DFT results

CaPb₃O₂Po₂ (space group Imma) by PBEsol => mixing enthalpy with respect to P4/nmm Pb₂OPo and P4/nmm Ca₂OPo 71.26 meV per atom